DFT results

formula & space group & theory & result \\
\hline
Pb₂NiF₆ & P-3 & rVV10 & density 7.811 g/cm³; mean distance to the nearest neighbour 2.160 Å; lattice constant a 5.851 Å; lattice constant c 4.210 Å; mean distance from the Pb site to its 9 nearest neighbours 2.638 Å \\
Sr2CuAl & R3m & DFT-HSE06 & energy of formation -0.13 eV/atom \\
Ba₂Mg₂TeSe₃ & Pm & PBEsol+D3(BJ) & energy of formation -1.50 eV/atom \\
Ta₂VC & P6₃/mmc & SevenNet-0 (machine-learned potential) & bulk modulus 224 GPa \\